First-principles data

[DFT-r2SCAN] m-hafnium oxide, Sr on the Hf site, spin-polarized, total moment 2 μB at charge state +2 and 1 μB at charge state +1, not the lowest-energy structure but a metastable one at charge state +1 (remark: one charge would lose its carrier to a band; such energies were too low in their lab check): vertical emission energy if radiative (electron capture at charge +2) = 3.69 eV